DFT results

PdIn (Pnma) by DFT (r2SCAN) => lowest optical phonon at the zone centre (negative if imaginary) 65.01 cm⁻¹